{"formula": "GaRuO4", "sg": "P-421m", "xc": "SCAN", "largest atomic moment [μB]": 1.37, "magnetisation [T]": 0.00, "lead of parallel spins over the best other order [meV per magnetic atom]": -142}